Computed values

When the reaction Ru(acac)2(CO)2(g) + 2 H2(g) → Ru(s) + 9/2 C2H4(g) + 3 CO2(g) (acac: acetylacetonate) is calculated with ωB97M-V with measured sublimation enthalpies (remark: this method missed its lab check), the ΔrH(298 K) is 1.36 eV.